With harmonic transition-state theory on RPBE//rev-vdW-DF2, we obtain for the reaction Mo((CH3)3CN)(N(CH3)2)* → Mo(N(CH3)2)* + (CH3)3CN* on Mo(321) a common logarithm of the rate constant of the back reaction in s⁻¹ per site, at 300 °C and unit coverages of 5.6.
With harmonic transition-state theory on RPBE//rev-vdW-DF2, we obtain for loss of one H atom from adsorbed SiH2Br2 to the surface, forming SiHBr2* and H*, on Si-terminated TiSi2 (C54) (111) (remark: no saddle, as the path falls straight to the products) a common logarithm of the rate constant of the back reaction in s⁻¹ per site, at 300 °C and unit coverages of 8.7 and a log10 γ at 300 °C, γ = reaction probability per gas-surface collision of -6.5.